First-principles data

| crystal | system | functional | remark | migration barrier of the pair of substitutional P and a vacancy on Mo sites (along [-111]) [eV] | migration barrier of the pair of substitutional P and a vacancy on Mo sites (along [1-12]) [eV] | migration barrier of the P interstitial or interstitialcy (along [-111]) [eV] | migration barrier of the P interstitial or interstitialcy (along [1-12]) [eV] |
|---|---|---|---|---|---|---|---|
| P interface diffusion at the Mo(110) ∥ TiN(111) CSL interface (Ti termination) | commensurate 14:13 interface supercell, rotated 0.8°, TiN strained 0.2%/-2.7% | r²SCAN | this method missed its lab check; an idealized interface | 1.45 | 1.45 | 2.60 | 2.60 |